Task: estimate the LDA result for Co4CuNi3 in Pmmm, orthorhombic (+3% [010] uniaxial strain, lateral dimensions fixed).
Answer: average nearest-neighbor distance 2.396 angstrom, minimum first-shell distance around Co 2.394 angstrom and distance from cobalt to the furthest atom in its first coordination sphere 2.505 angstrom

Q: What does rev-vdW-DF2 give for PdSn2 in I4/mmm, tetragonal (constrained to the Bi2Pd lattice)?
A: The average nearest-neighbor distance is 2.928 angstrom and the avg. NN distance at the Sn site (4 neighbors) is 2.928 angstrom.